Formula	Symmetry	Case	Functional	Remark	Result
MgZr₆Al	P4/mmm	indium atom occupying a magnesium lattice site, 1 in 4	AM05	doubtful: it includes the strain energy of another functional's geometry	energy of substitution -1.32 eV
Ti₃Sb	I4/mcm	(101) surface, 9.3 Å film	DFT-LDA	-	density of states N(E) averaged over approximately E_F ± 0.2 eV 1.173 states/eV per atom